Compound & Case & Method & Result \\
\hline
initially bare α-Al₂O₃(11̄02) slab carrying 4.1 adsorbed HBr per nm² & 1.22 nm² surface cell & r2SCAN+rVV10 & pre-modification mean Bader charge of surface Al that becomes bonded to 1 added Br 2.58 e; mean Bader charge of surface Al bonded to 1 added Br, after modification 2.57 e; mean interatomic distance, prior to modification, along the Al–O back bonds that stay intact, for surface Al binding 1 added Br 1.869 angstrom; mean Al–O back-bond length after modification, intact back bonds of surface Al bonded to 1 added Br 1.948 angstrom \\
initially bare monoclinic WO3(001), after adsorbing 1.8 HBr per nm² & 1.08 nm² cell & r2SCAN+rVV10 & pre-modification mean Bader charge of surface W that becomes bonded to 1 added Br 3.12 e; mean Bader charge of surface W bonded to 1 added Br, after modification 3.04 e; mean interatomic distance, prior to modification, along the W–O back bonds that stay intact, for surface W binding 1 added Br 1.929 angstrom; mean W–O back-bond length after modification, intact back bonds of surface W bonded to 1 added Br 1.907 angstrom \\